[r²SCAN-D4//ωB97X-D3(BJ)] electron-attachment-induced cleavage of vapor-phase MoOBr into neutral MoBr and the atomic oxygen anion (remark: not checked against measurements): thermodynamic threshold energy at 0 K = 4.75 eV
[r²SCAN-D4//ωB97X-D3(BJ)] gas-phase dissociative electron attachment e⁻ + W(tBu)F5 → W(tBu)F4⁻ + F (remark: not checked against measurements): thermodynamic threshold energy at 0 K = 2.89 eV
[CCSD(T)//ωB97X-D3(BJ)] reaction SnHF₂(g) + e⁻ → SnHF⁺(g) + F(g) + 2e⁻ (remark: not checked against measurements): thermodynamic threshold energy at 0 K = 12.91 eV
[B2GP-PLYP-D3(BJ)//ωB97X-D3(BJ)] fragmentation of gaseous Pt(PF₃) into Pt⁻ and PF₃ upon electron attachment (remark: not checked against measurements; includes a large, rough spin-orbit shift): thermodynamic threshold energy at 0 K = 1.12 eV
[ωB97M-V//ωB97X-D3(BJ)] electron-impact ion-pair formation from gas-phase CF₂Br₂ giving CF₂Br⁺ and Br⁻ (remark: not checked against measurements): thermodynamic threshold energy at 0 K = 7.74 eV
[r²SCAN-D4//ωB97X-D3(BJ)] the gas-phase dissociative electron attachment e⁻ + ZnEt(SiMe3) → ZnEt + SiMe3⁻ (remark: not checked against measurements): thermodynamic threshold energy at 0 K = 1.95 eV
[B2GP-PLYP-D3(BJ)//ωB97X-D3(BJ)] electron-attachment-induced cleavage of vapor-phase CF₃CHF into neutral CF₃CF and the atomic hydrogen anion, parent molecule: 1,2,2,2-tetrafluoroethyl radical (remark: not checked against measurements): thermodynamic threshold energy at 0 K = 3.67 eV
[PBE0-D3(BJ)//ωB97X-D3(BJ)] gas-phase dissociative electron attachment e⁻ + IrCp(C2H4)2 → Ir(C2H4)2 + Cp⁻ (remark: not checked against measurements): thermodynamic threshold energy at 0 K = 2.01 eV
[CCSD(T)//ωB97X-D3(BJ)] gas-phase ion-pair formation e⁻ + GaH3(NHMe2) → GaH3⁻ + HNMe2⁺ + e⁻ (remark: not checked against measurements): thermodynamic threshold energy at 0 K = 9.11 eV
[B2GP-PLYP-D3(BJ)//ωB97X-D3(BJ)] the gas-phase dissociative ionization e⁻ + PbH2 → PbH + H⁺ + 2 e⁻ (remark: not checked against measurements): thermodynamic threshold energy at 0 K = 15.64 eV
[B2GP-PLYP-D3(BJ)//ωB97X-D3(BJ)] electron-attachment-induced cleavage of vapor-phase GaBr₂I into neutral GaBr₂ and the atomic iodine anion (remark: not checked against measurements): thermodynamic threshold energy at 0 K = -0.03 eV
[B2GP-PLYP-D3(BJ)//ωB97X-D3(BJ)] the gas-phase dissociative electron attachment e⁻ + SnF → Sn⁻ + F (remark: not checked against measurements): thermodynamic threshold energy at 0 K = 3.78 eV
[B2GP-PLYP-D3(BJ)//ωB97X-D3(BJ)] gas-phase dissociative ionization e⁻ + Zr(OiPr) → Zr⁺ + OiPr + 2 e⁻ (remark: not checked against measurements; spin-contaminated; an atom's spin-orbit lowering may be too small): thermodynamic threshold energy at 0 K = 11.47 eV
[PBE0-D3(BJ)//ωB97X-D3(BJ)] electron-attachment-induced cleavage of vapor-phase YBr₂(NH₂) into neutral YBr(NH₂) and the atomic bromine anion (remark: not checked against measurements): thermodynamic threshold energy at 0 K = 1.44 eV
[r²SCAN-D4//ωB97X-D3(BJ)] reaction CoCl₂Br(g) + e⁻ → CoClBr⁺(g) + Cl(g) + 2e⁻ (remark: not checked against measurements): thermodynamic threshold energy at 0 K = 12.30 eV
[B2GP-PLYP-D3(BJ)//ωB97X-D3(BJ)] electron-induced loss of a singly charged chlorine cation from gas-phase SCl₂ leaving neutral SCl and 2 free electrons (remark: not checked against measurements): thermodynamic threshold energy at 0 K = 15.35 eV
[B2GP-PLYP-D3(BJ)//ωB97X-D3(BJ)] gas-phase dissociative ionization e⁻ + Co(OMe) → Co⁺ + OCH3 + 2 e⁻ (remark: not checked against measurements; a ground state's spin is unsure): thermodynamic threshold energy at 0 K = 10.00 eV
[r²SCAN-D4//ωB97X-D3(BJ)] electron-attachment-induced cleavage of vapor-phase HCOOH into neutral O₂CH and the atomic hydrogen anion, parent molecule: formic acid (remark: not checked against measurements): thermodynamic threshold energy at 0 K = 3.71 eV
[r²SCAN-D4//ωB97X-D3(BJ)] gas-phase dissociative electron attachment e⁻ + HNEtMe → C2H5 + NHMe⁻, parent molecule: ethylmethylamine (remark: not checked against measurements): thermodynamic threshold energy at 0 K = 2.80 eV
[r²SCAN-D4//ωB97X-D3(BJ)] electron-impact ion-pair formation from gas-phase SbO₂Br giving SbO₂⁺ and Br⁻ (remark: not checked against measurements; a ground state's spin is unsure): thermodynamic threshold energy at 0 K = 8.80 eV
[PBE0-D3(BJ)//ωB97X-D3(BJ)] gas-phase dissociative electron attachment e⁻ + ZrCl2(OiPr) → ZrCl(OiPr)⁻ + Cl (remark: not checked against measurements): thermodynamic threshold energy at 0 K = 4.46 eV
[PBE0-D3(BJ)//ωB97X-D3(BJ)] the gas-phase dissociative ionization e⁻ + W(CO)(NO) → W(NO) + CO⁺ + 2 e⁻ (remark: not checked against measurements; a ground state's spin is unsure): thermodynamic threshold energy at 0 K = 15.74 eV
[CCSD(T)//ωB97X-D3(BJ)] electron-impact ion-pair formation from gas-phase NiHI giving NiH⁺ and I⁻ (remark: not checked against measurements): thermodynamic threshold energy at 0 K = 7.79 eV
[ωB97M-V//ωB97X-D3(BJ)] electron-induced loss of a singly charged chlorine cation from gas-phase ReO₃Cl leaving neutral ReO₃ and 2 free electrons (remark: not checked against measurements): thermodynamic threshold energy at 0 K = 17.07 eV